compound & symmetry & method & elastic constant C44 [GPa] \\
\hline
ZnGeHf2P4 & I-4 & PET-MAD-S 1.6 (machine-learned potential) & 13.79 \\